Simulation summary

Calculations on Pb4S3Se (P2/m) with r²SCAN yield a theoretical largest E_g near the Fermi energy of 0.567 eV and a theoretical energy gap between occupied and unoccupied states of 0.567 eV.

Calculations on Sn substituting for In in InGa5S6 (P3m1) (1 in 4) with DFT-LDA (remark: doubtful) yield a theoretical largest E_g near the Fermi energy of 0.682 eV.